Calculated properties

Crystal & Symmetry & Case & Method & Remark & Result \\
\hline
tetragonal ZrAl$_{3}$ & I4/mmm & brittle cleavage parallel to the (110) crystallographic plane, D023 structure, a cut that shares one atomic plane's atoms between the two sides, with Al outermost on both sides & DFT-r2SCAN & r2SCAN probably overstates the clean faces' magnetism; this cut was chosen for its relaxed work, and a flat one may break fewer bonds & rigid-body separation energy E$_{sep}$ at a crack opening of 0.15 Å 0.093 J/m2; rigid-body separation energy E$_{sep}$ at a crack opening of 0.3 Å 0.326 J/m2; rigid-body separation energy E$_{sep}$ at a crack opening of 0.45 Å 0.640 J/m2; rigid-body separation energy E$_{sep}$ at a crack opening of 0.6 Å 0.994 J/m2; rigid-body separation energy E$_{sep}$ at a crack opening of 0.66 Å 1.140 J/m2; rigid-body separation energy E$_{sep}$ at a crack opening of 0.8 Å 1.480 J/m2 \\
insertion RuCl4(g) + SiF2(g) → Ru(SiClF2)Cl3(g) & - & - & PBE0-D3(BJ) on a saddle from the learned potential OrbMol-v2 & not checked against measurements; DFT didn't confirm this saddle; a ground state's spin is unsure & E$_{el}$(TS) − ΣE_el(isolated reactants) for the singlet path -17.9 kJ/mol \\
MFM capacitor at V = 0 (film: Pca21 Hf$_{0.5}$Zr$_{0.5}$O$_{2}$ (001), both electrodes: Mo (110)) & - & 8 cation planes thick, ordered alloy, bcc Mo strained to fit the film, single domain, polarization counted from cubic fluorite, with Ge in place of all the outermost cations at its top interface, polarized away from the top interface, at the interface that the polarization points toward & r2SCAN+rVV10 & not checked against measurements; an interface reacted; the film became distorted at an interface; the film reconstructed here & number of contacts per unit area between film Zr and electrode Mo atoms 13.9 per nm²; minimum distance between Zr in the film and Mo in the electrode 2.83 Å; average length of interfacial contacts between Zr atoms of the film and Mo atoms of the electrode 3.22 Å \\
alpha-quartz SiO$_{2}$(0001) bearing 9.7 geminal silanol groups per square nanometer & - & N atom (in C11H25HfN3; bonded to H, 2 C and Hf; donating an H bond to O; N-C 1.47 to 1.48 Å, N-Hf 2.39 Å) of reacted HfCp(NMe2)3 (turned into C11H25HfN3 (with H2 from the slab, on O)), coverage 0.70 per nm² & HSE06 ΔSCF on r2SCAN+rVV10 geometries & not checked against measurements; other products may be lower & core-level N 1s binding-energy shift relative to N bonded to 2 C and Hf in gaseous HfCp(NMe2)3, a mean over 3 such atoms 3.35 eV \\
aqueous H$_{2}$O$_{2}$ oxidation, with HF participating, of the Ge–Si bond in a cluster mimicking SiGe (Ge(SiH$_{3}$)$_{3}$-SiH$_{3}$) & - & 3 further explicit waters, etchant at 1 mol/L, its parts already together, multistep oxidation & ωB97M-V/C-PCM//B3LYP-D4 & this method missed its lab check; the change with temperature is unreliable; ωB97M-V's barriers for Ge and SiGe are far above those from measured etch rates & log10 of the pseudo-first-order Eyring rate constant per bond in s⁻¹ at 80 °C and 1 mol/L preassociated etchant -8.1 \\
CoSi2 & Fm-3m & randomly placed interstitial C atoms, 5.8 per 100 lattice sites, begun on the site that a learned potential chose & DFT-PBEsol & the interstitials may not be on their most stable site; many defects may have changed form on relaxing; not fully relaxed & D$_{calc}$ 4.99 g/cm³; relative volume difference from the pristine crystal with the same number of sites (uncertain by 0.5 percentage points or more) 3.9 % \\
cubic AuAl$_{2}$ & Fm$\bar{3}$m & interstitial boron diffusion, at rest B takes a site of Au and pushes that atom out, under 1 bar each of B2H6 and H2, as if the solution stayed dilute and no compound formed & r2SCAN+rVV10 + harmonic transition-state theory on rescaled r2SCAN geometries and vibrations & not checked against measurements; the lowest interstitial has a host atom off its site, which may take a high barrier to reach; the barrier differs much at the rougher settings that chose the path & log10 P (permeability in atoms/m/s, T = 100 °C) -13.8; log10 P (permeability in atoms/m/s, T = 400 °C) 5.1; log10 P (permeability in atoms/m/s, T = 800 °C) 14.0 \\
the gas-phase silylation Rh(Me-amd)(CO)2 + Si2H6 → Rh(SiH3)(CO)2 + SiH3N(C(CH3)(NCH3))(CH3) & - & Me-amd: N,N'-dimethylacetamidinate & ωB97M-V//ωB97X-D3(BJ) & not checked against measurements & 298 K enthalpy of the transition structure for elementary step 1 of 2 on the singlet PES relative to infinitely separated reactants 40.5 kJ/mol \\
β-Si$_{3}$N$_{4}$(0001) functionalized with NH$_{2}$ at 6.0/nm² and NH at 6.0/nm² & - & gain peak (mostly the scissor of NH2 bonded to Si) in the infrared difference spectrum (after less before, reacting groups only, field normal to the surface, 20 cm-1 line width) of the step N-H* + HfCl4 → N-HfCl3* + HCl, 1.5 nm² cell & r2SCAN+rVV10 & such values missed their lab check in r2SCAN+rVV10; the product may have lower forms & harmonic normal-mode frequency 1559 1/cm \\
a free-standing (-111) film of 6 cation layers cut from monoclinic (P21/c) ZrO2 & - & bare, doped with 1 Y for Zr and 1 interstitial H per 44 Å² cell, dopants in the middle layers & PBEsol on r2SCAN+rVV10 geometries & not checked against measurements & solution energy, taking up bixbyite Y$_{2}$O$_{3}$ and H$_{2}$O and giving off monoclinic ZrO$_{2}$ 0.016 eV per Y; absolute change in vacuum-level offset upon doping 0.14 eV \\
otherwise H-covered Si(001)-2×1 & - & reaction GeH3SiH3(g) → GeH3* + SiH3* (dissociative adsorption) at neighbouring atoms of two dimers in one row (bare Si and bare Si), 2.36 nm² cell & transition-state theory on HSE06-D3(BJ)//r2SCAN+rVV10 & r2SCAN+rVV10 missed its lab check on barriers & log10 k$_{ads}$→TS (k in s⁻¹) at 800 °C 11.2; log10 k$_{ads}$→TS (k in s⁻¹) at 1000 °C 11.4 \\
single He atom inserted into amorphous Ta$_{2}$N & - & mean over cells, without zero-point energy & DFT-r2SCAN & not checked against measurements; a cell of the glass isn't fully settled; a most stable site has a host atom moved to another place, and a lower one may have been missed; a learned potential made the glass & solution energy at the most stable site per atom, from He gas 1.23 eV \\
gaseous Ga(OH)(Me-amd)2 & - & name: bis(N,N'-dimethylacetamidinato)(hydroxo)gallium & B2GP-PLYP-D3(BJ)//ωB97X-D3(BJ) & not checked against measurements; the ion is at best metastable; a dipole-bound anion wouldn't show in this basis & adiabatic electron affinity (AEA) for forming the rearranged anion -0.16 eV \\
amorphous In-Ga oxide (In:Ga = 2:1) & - & In atom (bonded to 6 O; to 5 O without the defect; 3.84 Å from the defect) at an O vacancy holding one H (charge -1; as H on metal; the missing O was bonded to 1 In and 2 Ga; nearest metals Ga at 1.8 Å, Ga at 2.0 Å, In at 2.4 Å, Ga at 2.8 Å and In at 3.1 Å) & HSE06 on r2SCAN geometries & such values missed their lab check, which had only other elements; a learned potential made the glass; it may ionize in a larger cell; metals trap two of the electrons, and in HSE06 such forms are almost never as stable as charge +1 & ¹¹⁵In quadrupole coupling C_Q (eQV_zz/h) 321 MHz \\
diamond(100)-(2×1), with one H on each dimer atom & - & etch step (*C)2(*CH)CH + H2O(g) → (*C)2CH(OH) + *CH2 (H2O breaking the C-C dimer bond), 1.01 nm² cell & HSE06-D3(BJ)//r2SCAN+rVV10 with a CCSD(T) cluster correction & not checked against measurements & ΔE$_{ads}$ prior to reaction (< 0 when bound) -0.11 eV; product energy minus the sum of the isolated reactant energies 1.73 eV \\
clean Al(111) & - & band of the Al-C stretch of CH3 bonded to Al (one mode per cell) at the reacting site after the step SiMe3* → SiMe2* + Me* (earlier: SiMe3(NMe2) dissociates at its bond to NMe2), 1.1 nm² cell & rev-vdW-DF2 & such values missed their lab check in r2SCAN+rVV10; the product may have lower forms & harmonic normal-mode frequency 581 1/cm \\
orthorhombic HfO$_{2}$ & Pca2$_{1}$ & carbon-for-oxygen substitution adjacent to a silicon-for-hafnium substitution, charge -1, spin 1/2, on the O site with 4 Hf at a mean 2.18 Å, about C1 symmetry, nucleus: Hf with 6 O at 2.05 to 2.29 Å and 1 C at 2.42 Å, 2.42 Å from the atom with the most spin & PBEsol on HSE06 geometries & this charge is never the stable one; the electron may be partly the host's own & Voronoi spin population of the atom 0.011 electrons \\
surface-bound F atom on the Al-terminated RuAl(100) slab & - & the most weakly bound atom of an adsorbed layer of 9.8 F atoms/nm² (7 per cell), with the others left on the surface, most stable site & rev-vdW-DF2 & - & largest F-induced displacement of a host atom (all F atoms in the cell combined) 0.80 Å; energy needed to deform the host lattice to accommodate all F atoms in the cell 2.35 eV \\
reaction Si(CH3)2(N(C(CH3)(NCH(CH3)2))(CH(CH3)2))* → Si(CH3)(N(C(CH3)(NCH(CH3)2))(CH(CH3)2))* + CH3* on Co(0001) & - & - & RPBE//rev-vdW-DF2 & not checked against measurements & ΔE$_{r}$ (each adsorbed species calculated separately) -0.20 eV \\
amorphous HfF$_{4}$ (a-HfF$_{4}$) & - & ligand transfer F* + B(CH3)3 → CH3* + BF(CH3)2, which hands CH3 to a top Hf atom (originally bonded to 6 F), 1.39 nm² cell & transition-state theory on HSE06-D3(BJ)//r2SCAN+rVV10 & r2SCAN+rVV10 missed its lab check on barriers; a lower path may exist; one site of one small amorphous model; the products lie above the transition state & log10 of the rate in s⁻¹ at which a free site reacts over the barrier with the gas at 1 Torr, 150 °C -4.6; log10 of the rate in s⁻¹ at which a free site reacts over the barrier with the gas at 1 Torr, 250 °C -3.9; log10 of the rate in s⁻¹ at which a free site reacts over the barrier with the gas at 1 Torr, 350 °C -3.4; log10 k$_{ads}$→TS (s⁻¹) at 150 °C, adsorbed state as reactant 2.7; log10 k$_{ads}$→TS (s⁻¹) at 250 °C, adsorbed state as reactant 4.2; log10 k$_{ads}$→TS (s⁻¹) at 350 °C, adsorbed state as reactant 5.3 \\
tetragonal SrTiO$_{3}$ & - & osmium-for-titanium substitution, charge +3, spin 1/2, about C1 symmetry, nucleus: O with 1 Os at 1.87 Å, 1 Ti at 2.16 Å and 2 Sr at 2.81 to 2.82 Å, 1.87 Å from the atom with the most spin, mean of 2 alike & DFT-HSE06 & some of the distortion may be the host's own; the sign means little, as η is near 1 & oxygen-17 quadrupole coupling constant (QCC) 3.47 MHz; asymmetry parameter of the electric-field-gradient (EFG) tensor 0.90 \\
cluster of 3 Sn atoms on the bare GaAs(110) surface & - & lowest form found, unreacted with the surface & rev-vdW-DF2 & the same calculation in r2SCAN+rVV10 missed its lab check; the program warned about an electronic state; the flat form isn't level & binding energy per atom relative to free atoms (positive = bound) 2.91 eV \\
thermal ALD of CoSi on Co/Si-terminated CoSi(100) from Co(iPr-amd)2, then Si2Cl6, then H2 & - & doses: 10 Pa for 2 s then 100 Pa for 10 s then 100 Pa for 10 s, with 5 s purges, iPr-amd: N,N'-diisopropylacetamidinate & a mean-field microkinetic model on optB88-vdW//rev-vdW-DF2 (worse than guessing on published processes) & this model missed its lab check; growth from the precursor alone may be false; the precursor already loosens a ligand as it lands; the model has no sink for the precursor's carbon, so any that stays limits growth; self-limited growth, off the film's composition & net Co atom uptake per ALD cycle at 300 °C 5.0 atoms/nm²; net Si atom uptake per ALD cycle at 300 °C 2.0 atoms/nm² \\
an O vacancy with added Cl near the interface of SiO2 on Si(001) (model 2) & - & 0.8 Å into the Si from interface 1 & DFT-HSE06 & one site in one model; not checked against measurements & Cl binding energy with respect to the isolated atom, Fermi energy at the valence-band edge of Si (positive if binding is favourable) 2.37 eV; binding energy relative to an isolated Cl atom with the Fermi level at Si midgap (positive = bound) 1.80 eV \\
one Ar atom on free-standing graphene with a ten-atom hole (two fused rings) whose 8 rim atoms each carry one H & - & at the transition state for passing through & r2SCAN+rVV10 & - & pore expansion, average in-plane shift of the nearest C atoms away from the guest 0.07 Å \\
NH$_{2}$NH adsorbed on a (211) iridium surface already carrying 1.6 ethylcyclopentadienyl ligands per square nanometer & - & 1.82 nm² cell & r2SCAN+rVV10//rev-vdW-DF2 & the same calculation in rev-vdW-DF2 missed its lab check on clean surfaces & energy of formation from NH$_{3}$(g) and H$_{2}$(g) 0.28 eV \\
second intermediate in the aqueous cleavage of the Zr-O bond of ZrF3-OSi(OH)3 (a cluster model of a silicate of Zr) by H3PO4 & - & 3 further explicit waters, etchant at 1 mol/L, a path on which the metal first binds the new group; at this point: with the bond whole and a new group other than water on the metal & ωB97M-V/SMD//B3LYP-D4 & - & Wiberg bond order between the central Zr and the leaving O 0.30; IAO atomic charge at the Zr centre 1.89 e; net atomic charge of the leaving O from IAO population analysis -0.86 e \\
additional F atom adsorbed on the Si-terminated (110) surface of Mo$_{3}$Si carrying 5.9 preadsorbed F per nm² & - & 1.35 nm² cell & optB88-vdW//rev-vdW-DF2 & the same calculation in rev-vdW-DF2 missed its lab check on clean surfaces & energy of adsorption (negative = exothermic) -4.40 eV; ΔE$_{ads}$ relative to the clean surface (positive = weaker adsorption) 0.68 eV \\
CH$_{2}$CO on Si-terminated MnP-type RhSi(011) (cell axes b < a < c) pre-covered with 15.2 Si/nm² & - & 1.58 nm² cell & r2SCAN+rVV10//rev-vdW-DF2 & the same calculation in rev-vdW-DF2 missed its lab check on clean surfaces & energy of adsorption (negative = exothermic) -2.15 eV; ΔE$_{ads}$ relative to the clean surface (positive = weaker adsorption) -0.21 eV \\
wurtzite GaN & P63mc & Mn on Ga's site, charge +2, 2 unpaired electrons, no free-carrier scattering, 1e20 defects/cm³, averaged over directions & PBEsol (partly with r2SCAN force constants) + T-matrix and Boltzmann transport & the same calculation in r2SCAN missed its lab check on dopants that give free carriers; the defect's scattering is probably a little low; leaves out scattering by the defect's spin or reorientation; the change in the bonds probably reaches beyond the atoms calculated; from a small supercell, whose images affect the defect strongly & lattice thermal conductivity κ$_{L}$ at 300 K for a boundary mean free path of 20 nm 16.4 W/mK; lattice thermal conductivity κ$_{L}$ at 300 K for a boundary mean free path of 100 nm 38.1 W/mK; lattice thermal conductivity κ$_{L}$ at 300 K for a boundary mean free path of 1000 nm 80.5 W/mK \\
alpha-quartz GeO$_{2}$ & - & phosphorus-for-germanium substitution, charge +1, C2 symmetry, atom: the defect's P, with 4 O as neighbours & DFT-r2SCAN & - & ω$_{E}$ (stiffest axis, all other atoms clamped) 757 1/cm; ν̃_E (intermediate-stiffness axis, all other atoms fixed) 731 1/cm; Einstein-oscillator wavenumber ν̃_E for one atom vibrating along its axis of smallest force constant in an otherwise rigid lattice 716 1/cm \\
reaction Si3H8* + Cl* → SiH3SiH2SiH2* + HCl* on Si-terminated IrSi(011) (axes b < a < c) precovered with 7.6 Cl per nm² & - & 1.57 nm² cell & harmonic transition-state theory on r2SCAN+rVV10//rev-vdW-DF2 & the same calculation in rev-vdW-DF2 missed its lab check on clean surfaces' barriers; the layer rearranges into a higher form than its reference, and a lower one may exist; may be too fast, as any rise to the separated fragments isn't counted & log10 of the forward rate constant in site⁻¹ s⁻¹ at 200 °C and unit coverages -3.8; log10 of the forward rate constant in site⁻¹ s⁻¹ at 300 °C and unit coverages -1.3; log10 of the forward rate constant in site⁻¹ s⁻¹ at 400 °C and unit coverages 0.5 \\